According to HSE06, $\mathrm{B_{Se}}$ in cristobalite-like GeSe$_2$ in #122 (remark: a charge may not be stable) has a zero-phonon energy for hole capture at a centre of charge -2 of 2.01 eV, a reorganization energy for hole capture by the q = -2 defect of 0.57 eV, an emission peak energy for radiative hole capture in charge state -2 of 1.43 eV and a 300 K emission peak width (FWHM) for capture of a VBM hole by the -2 charge state of 0.41 eV.
According to HSE06, Ni on Y's site in YAG (Y3Al5O12) in Ia-3d (remark: this method missed its lab check on levels) has a ZPL position for electron capture by a center of charge 0 of 4.99 eV, an E$_{rel}$ (e⁻ capture at q = 0) of 1.04 eV, a mean phonon energy of the q → q − 1 electron-capture transition with q = 0 of 71 meV, a lower bound to the Huang-Rhys S factor for electron capture at a centre in charge state 0 of 14.6, a classical electron capture barrier for charge state 0 of 3.76 eV and a peak emission energy E$_{em}$ for electron capture at charge 0 (if radiative) of 3.95 eV.